First-principles data

Task: estimate the r2SCAN result for NbNi2Ir (space group #63).
Answer: quadrupole coupling size (Ni) 5.24 MHz and highest NQR line (Ni) 3.01 MHz

Task: estimate the r2SCAN result for YSc2MgN (space group #123).
Answer: quadrupole coupling size (N) 0.068 MHz and highest NQR line (N) 0.051 MHz

Task: estimate the r2SCAN result for Ce2PuSb2N2 (space group #12).
Answer: quadrupole coupling size (N) 0.227 MHz and highest NQR line (N) 0.207 MHz

Q: What does r2SCAN give for Ca2ZrIr4Ga3 (space group #115)?
A: The quadrupole coupling size (Zr) is 20.8 MHz and the highest NQR line (Zr) is 6.23 MHz.